Simulation summary

## tetragonal Sr₃Hf₂SnO₉ [P4/mmm, no. 123], at 5 GPa
DFT-PBE results
electron effective mass: 0.43 electron masses